DFT results

1. Ag4Cu5, (001)-oriented film, ≈12-Å-thick layer, film plane {531} in the underlying cubic frame, outermost Ag exchanged for Al: HSE03 E_vac − EF 4.27 eV